## RuRh4 in C2/m, neutral Rh vacancy, 30-atom cell
r²SCAN results
DOS near EF (about ±0.4 eV): 1.205 states/eV per atom

## Ta7Mo in R-3m, neutral Ta vacancy (next to 14 Ta), 32-atom cell
GAM results
DOS near EF (about ±0.4 eV): 1.152 states/eV per atom